First-principles data

DFT (r2SCAN) run on MnAlSi (space group P4/nmm) finished: density = 5.11 g/cm3, energy above the convex hull of competing phases = -51 meV atom⁻¹, E_coh = 4.15 eV/atom
DFT (PBE) run on Ni3BeB2 (space group C2/m) finished: density = 6.69 g/cm3, energy above the convex hull of competing phases = 13 meV atom⁻¹, E_coh = 5.39 eV/atom, electronic density of states at the Fermi level N(EF) = 0.32 per eV per atom
DFT (r2SCAN) run on SrPd2AuZn2 (space group Cmmm) finished: density = 9.29 g/cm3, E_coh = 3.35 eV/atom, electronic density of states at the Fermi level N(EF) = 0.374 per eV per atom
DFT (r2SCAN) run on LaSb2 (space group P4/nmm) finished: density = 6.81 g/cm3, energy above the convex hull of competing phases = 146 meV atom⁻¹, E_coh = 3.90 eV/atom, electronic density of states at the Fermi level N(EF) = 0.85 per eV per atom
r²SCAN+U run on Cu2CoCl4 (space group I-42m) finished: density = 3.61 g/cm3, energy above the convex hull of competing phases = 33 meV atom⁻¹
DFT (r2SCAN) run on Y7Ni8Zn14 (space group Fm-3m) finished: density = 6.92 g/cm3, E_coh = 3.36 eV/atom, electronic density of states at the Fermi level N(EF) = 0.424 per eV per atom
DFT (PBE) run on CaZrGeO5 (space group C2/c) finished: density = 4.26 g/cm3, energy above the convex hull of competing phases = 5 meV atom⁻¹, E_coh = 6.15 eV/atom
r²SCAN+U run on V4O4(OH) (space group Cm) finished: density = 5.01 g/cm3, energy above the convex hull of competing phases = 62 meV atom⁻¹, electronic density of states at the Fermi level N(EF) = 0.31 per eV per atom
r²SCAN+rVV10 run on KPd2In3 (space group R-3m) finished: density = 6.29 g/cm3, energy above the convex hull of competing phases = 82 meV atom⁻¹, E_coh = 3.34 eV/atom, electronic density of states at the Fermi level N(EF) = 0.30 per eV per atom
DFT (r2SCAN) run on NpF4 (space group I422) finished: density = 7.51 g/cm3, E_coh = 5.56 eV/atom [lab value: NpF4 (monoclinic, ZrF4 type, C2/c): density = 6.8 g/cm³]
DFT (PBE) run on Ca3Pr6Cu2Bi9 (space group P-3) finished: density = 7.55 g/cm3, energy above the convex hull of competing phases = 24 meV atom⁻¹, electronic density of states at the Fermi level N(EF) = 0.17 per eV per atom
r²SCAN+rVV10 run on CuCl2 (space group P2_1/c) finished: density = 3.64 g/cm3, energy above the convex hull of competing phases = 24 meV atom⁻¹, E_coh = 3.03 eV/atom [lab value: CuCl2 (C2/m): cohesive energy = 192.4 kcal/mol (298 K); CuCl2 (phase not stated): density = 3.4 g/cm³ (monoclinic crystals)]